formula & symmetry & system & functional & remark & result \\
\hline
Bi4Se3O4 & Amm2 & Sn substituting for Bi (site 1 of 3), 12.5% Sn & GGA-PBEsol & doubtful: the moment doesn't fit the electron count, so bands are partly filled on this k-mesh & net μ$_{spin}$ per cell 0.555 Bohr magnetons; largest local magnetic moment (spin contribution) 0.075 Bohr magnetons \\
Al1 Cr4 Te8 & F$\bar{4}$3m & (001) facet, 11.1 Å film & HSE & - & largest local magnetic moment (spin contribution) 3.439 Bohr magnetons \\
Pd4AuCu & P4/mmm & (101) surface, 10.7 Å film & HSEsol & - & calculated energy gap 0.00 eV \\
C2 Fe1 Y2 & C2/m & (010) facet, 10.0 Å film & r2SCAN+rVV10 & - & surface energy per unit area 1.43 J/m2 \\